Calculations on Rb2ZnGe2O6 (C2221) with r²SCAN yield a Zn quadrupolar coupling magnitude of 7.76 MHz, a maximum zinc nuclear quadrupole resonance (NQR) frequency of 2.27 MHz, a Vzz(Ge) of -7.95 ×10²¹ V/m², an EFG asymmetry parameter η at the Ge site of 0.49, a Ge quadrupolar coupling magnitude of 37.7 MHz and a maximum germanium nuclear quadrupole resonance (NQR) frequency of 6.15 MHz.
Calculations on Zn3Ti2 (I4/mmm) with r²SCAN yield a net spin moment of 0.00 Bohr magnetons per atom.
Calculations on CuIr5Sc6 (Immm) with r²SCAN yield a G of 61.9 GPa, a Young's modulus E of 165 GPa, a Poisson's ratio σ of 0.33, a density of 10.8 g/cm3, a bulk modulus (K) of 163 GPa and a universal anisotropy index A^U of 1.1.
With r2SCAN+rVV10, we obtain for RbGeCl3 (P2_1/m) an average QTAIM atomic volume of Rb of 27.2 Å3, an average QTAIM atomic volume of Ge of 21.3 Å3 and an average QTAIM atomic volume of Cl of 32.9 Å3.
Calculations on MnSr2N3 (P-1) with r²SCAN yield a C11 of 136 GPa, a C12 of 47.5 GPa, a C13 of 59.0 GPa, a C22 of 193 GPa, a C23 of 63.3 GPa and a C33 of 198 GPa.
Calculations on Co2MgY2 (Immm) with r²SCAN yield a ρλ along the worst axis of 44.8 ×10⁻¹⁶ Ω m².
Calculations on SnLaSb2 (P4/nmm) with r2SCAN+rVV10 yield a La 5d PDOS at EF (states/eV/La atom) of 0.34, a La 4f PDOS at EF (states/eV/La atom) of 0.13, a Sn 5s PDOS at EF (states/eV/Sn atom) of 0.092, a Sn 5p PDOS at EF (states/eV/Sn atom) of 0.40, a Sb 5s PDOS at EF (states/eV/Sb atom) of 0.027 and a Sb 5p PDOS at EF (states/eV/Sb atom) of 0.54.
Calculations on CuAg6Se4 (I-42m) with r²SCAN yield an interband ε2 at 3 eV of 6.9 and an interband ε2 at 5 eV of 7.0.
Calculations on Ag2MnTi2S6 (P-31m) with r²SCAN yield a bulk modulus K of 62 GPa.
Calculations on Sn3Ga2Ba (P6/mmm) with r²SCAN yield a spectral extent of optical hyperbolicity of 0.00 eV and a mean interband ε″ (800–2500 nm) of 61.
Calculations on Sr3Pt4As4 (Immm) with r²SCAN yield a DOS at the Fermi level of 0.29 per eV per atom.
In experiments on KH2PO4 (I-42d), the optical gap is 7.0 eV (approximate one-photon absorption edge). Calculations on KH2PO4 (P-1) with HSE06 yield a calculated band gap Eg of 7.12 eV.
Calculations on PtCa2 (Fm-3m) with r²SCAN yield an optical reflectivity R at 450 nm of 66 %, an optical reflectivity R at 550 nm of 73 %, an optical reflectivity R at 633 nm of 65 % and an optical reflectivity R at 650 nm of 65 %.
With r²SCAN, we obtain for RhNi2Hf3 (Cmmm) a density of 12.8 g/cm3.
Calculations on the 193Ir Mössbauer spectrum of Fe14IrGa (Cmmm) with r²SCAN yield an Ir isomer shift relative to Ir metal of 1.02 mm/s.
Calculations on Mg2BaSb2 (P-3m1) with r2SCAN+rVV10 shifted to the HSE06 gap yield a n(E ⊥ c) at 589 nm of 3.84 and a n (E ∥ c, λ = 589 nm) of 3.86.